Calculated properties

(0001) face of ruthenium with 25% of its hcp hollows filled by oxygen in a 2×2 superstructure, Cl atom (in BCl2; bonded to B) of reacted BCl3 (split into BCl2 (on O and Ru) and Cl (on Ru)), surface coverage 0.99 nm⁻²; PBEsol ΔSCF on r2SCAN+rVV10 geometries (remark: not checked against measurements; other products may be lower); ΔEB(Cl 2p3/2) relative to B-bonded Cl in BCl₃ gas with the surface's pre-adsorption work function added -1.98 eV
dehydrated a-SiO₂ (strained, exposed Si sites, 1.4 free OH nm⁻²), Cl atom (in Cl5Ta; bonded to Ta; Cl-Ta 2.32 Å; one of 3 alike) of reacted TaCl5 (inserted into a surface Si-O bond), surface coverage 0.69 nm⁻²; r2SCAN ΔSCF on r2SCAN+rVV10 geometries (remark: not checked against measurements; one small patch, and a learned potential made the glass; the surface is metastable, as it has a lower form; other products may be lower); Cl 2p3/2 binding energy shift relative to the average over inequivalent Cl atoms bonded to Ta in gas-phase TaCl₅ -1.52 eV; initial-state part of the Cl 2p3/2 shift (relative to Cl bonded to Ta in gaseous TaCl5, the mean over its unlike such atoms) -0.81 eV; final-state (screening) part of the Cl 2p3/2 shift (relative to Cl bonded to Ta in gaseous TaCl5, the mean over its unlike such atoms) -0.71 eV